PBEsol+D3 gives In2SeS in P-3m1 an electron band mass of 0.09 m_e.
DFT-PBE predicts that ScVGe4 in F222 has a calculated band gap of 0.00 eV.
DFT-HSE06 gives an InN(1 1 0) slab in F-43m (film thickness 10.6 Å) a calculated band gap of 1.06 eV. Experimentally, bulk InN (zincblende, F-43m) has a band gap of 0.61 eV (direct).
DFT-r2SCAN gives neutral V_Bi in a sheet of BiSbSe3 (35-atom supercell) a calculated largest eigenvalue gap in the neighborhood of the Fermi level of 1.074 eV and a calculated HOMO-LUMO energy gap ΔEHL of 0.000 eV.
HSE06@PBE gives an isolated sheet of 1T-HfSe2 in P-3m1 (4 layers thick) an ionization potential of 5.88 eV.
DFT-PBEsol predicts that a SnGeSi(0 1 0) slab in Cm (8.4 Å thick hydrogen-passivated film) has an EA of 3.39 eV.
DFT-r2SCAN gives neutral Si_i in ScInSi2O7 in C2 (33-atom host supercell, chemical potentials taken from the elemental phases) an E_form of 3.78 eV.
DFT-PBE gives a neutral Ir vacancy in WRuIr2O8 in Cmmm (24-atom cell) a mean outward displacement of first-shell atoms from the defect site of 0.173 Å and a maximum change in position of a host atom of 0.245 Å.
DFT-PBE predicts that a NbIr3(1 1 1) slab in Pm-3m (film thickness 9.1 Å) has a work function φ of 5.19 eV.
HSEsol gives a BaYbPBr(11-20) slab in R3m (film thickness 6.7 Å) (remark: 4f levels left out) a calculated minimum vertical band gap of 1.335 eV.
DFT-PBEsol predicts that ilmenite CdSnO3 in R-3 has a cell volume per atom of 13.1 Å³ per atom.
HSE06@PBE predicts that a w-BN(11-20) slab (film thickness 8.9 Å) has an ionization potential of 7.53 eV.